DFT results

When PtPdNiSi₃ (No. 6) is calculated with PBEsol, the ΔEf is -0.57 eV/atom.

We ran SCAN on Y2Ag2HfZrS8 (C2/m) (remark: doubtful: it includes the strain energy of another functional's geometry) and found that its ΔEf is -1.68 eV/atom.

We ran PBEsol on CuNi₃Au₃In₃ (No. 156) and found that its ΔEf is -0.09 eV/atom.

We ran SevenNet-0+D3(BJ) (machine-learned potential) on Ca₂PbO₃ (No. 164) and found that its ΔEf is -2.41 eV/atom.

When In2GaAlAs4 (I-42m) is calculated with LDA (remark: doubtful: it includes the strain energy of another functional's geometry), the ΔEf is -0.29 eV/atom.

We ran HSE06 on Ta₂Ru₅ (No. 166) and found that its ΔEf is 0.15 eV/atom.

When CuSbS (No. 31) is calculated with r2SCAN, the ΔEf is -0.14 eV/atom.

We ran rVV10 on C₁₈H₁₂IN₃O₃ (No. 2) and found that its ΔEf is -0.15 eV/atom.

When SrZrO₃ (No. 63) is calculated with WC (remark: doubtful: it includes the strain energy of another functional's geometry), the ΔEf is -3.52 eV/atom. Experimentally, SrZrO3 (Pnma) has a formation enthalpy of -1767.3 kJ/mol (298 K).

We ran SCAN on ScBi (Pm-3m) and found that its ΔEf is -0.53 eV/atom.

We ran RPA@r2SCAN on B₆NAs₅ (No. 25) and found that its ΔEf is -0.06 eV/atom.

We ran PBEsol on Ba₃SrAu₂O (No. 65) and found that its ΔEf is -1.10 eV/atom.

When Ca₂Sn (No. 62) is calculated with r2SCAN, the ΔEf is -0.76 eV/atom.

We ran SOGGA on Nb₃Zr₃VBi₂ (No. 189) and found that its ΔEf is -0.16 eV/atom.

We ran rev-vdW-DF2 on Y2PbC (P63/mmc) (remark: doubtful: it includes the strain energy of another functional's geometry) and found that its ΔEf is -0.59 eV/atom.

We ran r2SCAN on Hg₃Be₅S₇Se (No. 156) and found that its ΔEf is -0.67 eV/atom.

We ran r2SCAN on AuZrP₂ (No. 129) and found that its ΔEf is -0.62 eV/atom.

When BaMg6Cu2Au2 (Amm2) is calculated with r2SCAN, the ΔEf is -0.31 eV/atom.

When NbIr2Al (Fm-3m) is calculated with RPA@r2SCAN, the ΔEf is -0.54 eV/atom.

When Pb₅Si₈C (No. 160) is calculated with SevenNet-0 (machine-learned potential), the ΔEf is 0.42 eV/atom.

When C₁₀H₁₆N₂O₃Te₄ (No. 15) is calculated with PBEsol+D3 (remark: doubtful: it includes the strain energy of another functional's geometry), the ΔEf is -0.08 eV/atom.

We ran LDA on Sc₄PtAu₂Ga (No. 166) (remark: doubtful: it includes the strain energy of another functional's geometry) and found that its ΔEf is -0.89 eV/atom.

We ran r2SCAN+D3(BJ) on TaPtSe₄ (No. 15) and found that its ΔEf is -0.56 eV/atom.

We ran PBEsol on NbIr₃ (No. 221) and found that its ΔEf is -0.63 eV/atom.

We ran r2SCAN on AuNiS2 (P2/c) and found that its ΔEf is -0.28 eV/atom.

When InAl₃As₃Sb (No. 38) is calculated with SevenNet-l3i5 (machine-learned potential), the ΔEf is -0.34 eV/atom.

We ran SevenNet-0 (machine-learned potential) on MnNi₂Al₄ (No. 166) and found that its ΔEf is -0.51 eV/atom.

When GdAgO₂ (No. 166) is calculated with HSE06, the ΔEf is -2.31 eV/atom.

We ran PET-OMat-S (machine-learned potential) on UAu₂Si₂ (No. 129) (remark: not the ground state) and found that its ΔEf is -0.20 eV/atom.

We ran r2SCAN+D3(BJ) on C₆H₁₁NSe₅ (No. 1) and found that its ΔEf is 0.04 eV/atom.

We ran PBEsol on Sn₇Ge₄Pb (No. 156) and found that its ΔEf is 0.07 eV/atom.

We ran LDA on SrPd₂B₂ (No. 70) (remark: doubtful: it includes the strain energy of another functional's geometry) and found that its ΔEf is -0.28 eV/atom.